C36H22Br3N10 [P-1]; rVV10; total magnetic moment per atom: 0.0 μB per atom
cubic MnCu4In [F-43m], ferromagnetic alignment; PBEsol; total magnetic moment per atom: 0.7 μB per atom